| Crystal | Space group | Theory | Surface formation energy [J/m2] |
|---|---|---|---|
| Ba17SrCr12S36(310) | C2 | r2SCAN | 0.61 |
| La3AuO(110) | Pm-3m | r2SCAN+rVV10 | 1.14 |